Crystal	System	Theory	Isotropic ¹¹B hyperfine coupling a [MHz]	Axial ¹¹B hyperfine coupling b (A∥ = a + 2b) [MHz]	Quadrupole coupling eQVzz/h of ¹¹B [MHz]	Net spin on the atom (in its Voronoi cell) [electrons]
h-boron nitride	Al–B defect pair (AlB–BN), at the measured lattice, charge +1, spin 1/2, about Cs symmetry, nucleus: B with 2 B at 1.59 to 1.60 Å, part of the defect and with the most spin	DD-PBE0 on HSE06 geometries	194	28.9	-6.24	0.498